Calculations on the reaction AsH2C(CH3)3(g) → AsHC(CH3)3* + H* (dissociative adsorption; AsHC(CH3)3 goes to the Ga atom and H to the As atom) at two bonded surface atoms (bare Ga and bare As) on clean (110) surface of GaAs (in-plane supercell area 1.35 nm²) with r²SCAN+rVV10 yield a length of the new As-Ga bond in the product of 2.45 Å and a length of the new H-As bond in the product of 1.51 Å.